Calculated properties

DFT-r2SCAN predicts that TaMo$_2$SnSe$_4$S$_4$ (P3m1, No. 156) (remark: doubtful: it includes the strain energy of another functional's geometry) has a ΔH$_f$ of -0.65 eV per atom. DFT-PBE predicts that a nanosheet of BiSbS$_3$ has a ΔH$_f$ of -0.28 eV per atom. DFT (LDA) predicts that ZrPtSiGe (Pmm2) has a ΔH$_f$ of -0.69 eV per atom. WC gives δ′-NbN (P63/mmc) (remark: doubtful: it includes the strain energy of another functional's geometry) a ΔH$_f$ of -1.39 eV per atom. Experiment gives NbN (phase not stated) a formation enthalpy of -236.4 kJ/mol (298.15 K). r2SCAN+rVV10+SOC predicts that Cd$_6$SeS$_5$ (P31m, No. 157) (remark: doubtful: it includes the strain energy of another functional's geometry) has a ΔH$_f$ of -0.82 eV per atom. DFT-PBEsol gives zinc silicon nitride (ZnSiN$_2$) (P3m1, No. 156) (remark: doubtful: it includes the strain energy of another functional's geometry) a ΔH$_f$ of -0.74 eV per atom. DFT (LDA) predicts that Hf$_2$ZrS$_4$Se$_2$ (C2/m, No. 12) (remark: doubtful: it includes the strain energy of another functional's geometry) has a ΔH$_f$ of -1.57 eV per atom. DFT (LDA) gives GaAlNP (R3m, No. 160) a ΔH$_f$ of -0.54 eV per atom. SevenNet-0 (machine-learned potential) gives MoGeSi (Cmcm) a ΔH$_f$ of -0.37 eV per atom. PET-OMat-S (machine-learned potential) gives Hf$_4$TiCrN$_6$ (Cmmm, No. 65) a ΔH$_f$ of -1.57 eV per atom. MACE-MPA-0 (machine-learned potential) predicts that Cd$_4$HgS$_5$ (R3m, No. 160) has a ΔH$_f$ of -0.54 eV per atom. MACE-MPA-0 (machine-learned potential) predicts that V$_2$NbC$_3$ (P$\bar{3}$m1, No. 164) has a ΔH$_f$ of -0.44 eV per atom. revPBE+D3(BJ) gives AlInGa2SbAs3 (Pm) a ΔH$_f$ of -0.18 eV per atom. TPSS gives HfSnSe$_2$S$_2$ (P1, No. 1) (remark: doubtful: it includes the strain energy of another functional's geometry) a ΔH$_f$ of -0.80 eV per atom. DFT-PBEsol predicts that In$_2$PSb (Cm, No. 8) (remark: doubtful: it includes the strain energy of another functional's geometry) has a ΔH$_f$ of -0.13 eV per atom. DFT-PBE gives o-hafnium dioxide (Pca2$_1$, No. 29) a ΔH$_f$ of -3.54 eV per atom. In experiments on HfO2 (monoclinic, P21/c), the formation enthalpy is -1140 kJ/mol (298 K). PET-MAD-S 1.6 (machine-learned potential) predicts that Cs$_2$SrPbF$_6$ (Fm$\bar{3}$m, No. 225) has a ΔH$_f$ of -3.21 eV per atom. r2SCAN+rVV10 predicts that Co$_4$HfZrSi$_4$ (C2/m, No. 12) (remark: doubtful: it includes the strain energy of another functional's geometry) has a ΔH$_f$ of -0.75 eV per atom. PET-MAD-S 1.6+D3(BJ) (machine-learned potential) gives Hf$_3$Zr$_2$S$_{10}$ (C2/m, No. 12) a ΔH$_f$ of -1.90 eV per atom. DFT-PBEsol predicts that Sn$_2$SSe (Pmn2$_1$, No. 31) (remark: doubtful: it includes the strain energy of another functional's geometry) has a ΔH$_f$ of -0.46 eV per atom. MACE-MPA-0 (machine-learned potential) gives Li$_4$Sn$_3$GeN$_4$O$_4$ (P1, No. 1) a ΔH$_f$ of -1.05 eV per atom. DFT (LDA) predicts that cubic indium(III) nitride (remark: doubtful: it includes the strain energy of another functional's geometry) has a ΔH$_f$ of -0.19 eV per atom. In the lab, InN (wurtzite, P63mc) shows a formation enthalpy of -4.6 kcal/mol (298 K). DFT-PBE predicts that Ba$_2$SrTi$_3$O$_9$ (Cmmm, No. 65) has a ΔH$_f$ of -3.08 eV per atom. PET-OMat-S (machine-learned potential) gives Ta4Nb2CN2 (C2) a ΔH$_f$ of -0.80 eV per atom.